Simulation summary

anatase-type stannic oxide; DFT (LDA) (remark: doubtful); calculated lowest direct bandgap: 2.091 eV [measured: SnO2 (rutile, P42/mnm): band gap 3.5 eV]
SnMoS4 in P-6m2, +4.5% uniaxial strain along [0001]; DFT (LDA); lowest ω_opt(Γ) (< 0 if imaginary): -26.80 cm⁻¹